compound  symmetry  method  remark  formation energy referenced to the Imm2 phases of Cd₃Zn₂Te₅ and Hg₃Zn₂Te₅ [meV atom⁻¹]
Cd₂HgZn₂Te₅  Cm  PW91  doubtful: it includes the strain energy of another functional's geometry  0.698